r2SCAN gives orthorhombic Ca₂RhPdZn in Imm2 a mean Bader basin volume (Ca) of 14.2 Å³, a mean Bader basin volume (Rh) of 27.9 Å³, a mean Bader basin volume (Pd) of 27.1 Å³ and a mean Bader basin volume (Zn) of 19.5 Å³.
r2SCAN predicts that rhombohedral Ti₅Pt₂C₃ in R3̄m has a formation energy of -0.94 eV per atom.
r2SCAN predicts that tetragonal La₅Rh₂Sn in I4/mcm has a resistivity times mean free path along worst axis of 45.8 ×10⁻¹⁶ Ω m² and a spin polarisation of current of 1 %.
r2SCAN gives Y3RhIr2Ga2Sn in Amm2 an interband ε2 (3 eV) of 15 and an interband ε2 (5 eV) of 8.5.
HSE06 predicts that monoclinic C₄H₁₂Cl₂FeO₄ in P2₁/c has a calculated least direct gap of 4.11 eV.
r2SCAN predicts that tetragonal LaAg₂O₄ in I4₁/a has a field gradient Vzz (O) of 10.2 ×10²¹ V/m², a field gradient's asymmetry (O) of 0.93, a quadrupole coupling size (O) of 6.32 MHz and a highest NQR line (O) of 1.69 MHz.
r²SCAN+rVV10 predicts that K2Cu2ThTe4 in C2/m has an electrons per atom (filled shells, K 3p) of 6.0, a band centre from the valence band top (filled shells, K 3p) of -14.71 eV, an electrons per atom (filled shells, Cu 3d) of 9.8, a band centre from the valence band top (filled shells, Cu 3d) of -2.22 eV, an electrons per atom (filled shells, Th 6d) of 2.5 and an electrons per atom (filled shells, Th 5f) of 0.6.
r2SCAN gives orthorhombic ScCu₂Ga₃ in Immm a formation energy of -0.34 eV per atom.